DFT results

| formula | symmetry | system | method | remark | log10 of the permeability in atoms/(m s) (100 °C) | log10 of the permeability in atoms/(m s) (400 °C) | log10 of the permeability in atoms/(m s) (800 °C) |
|---|---|---|---|---|---|---|---|
| Mo | Im-3m, cubic | migration of the argon interstitial, argon pressure of 1 bar, dilute limit assumed, ignoring compound formation | r²SCAN+rVV10 + harmonic transition-state theory on rescaled r²SCAN geometries and vibrations | not checked against measurements | -160.8 | -82.4 | -46.1 |